Computed values

| crystal | symmetry | theory | formation energy [eV/atom] | experimental value |
|---|---|---|---|---|
| Na2O | Fm-3m | r2SCAN+rVV10 | -1.38 | formation enthalpy -99.4 kcal/mol (anti-fluorite, 298 K) |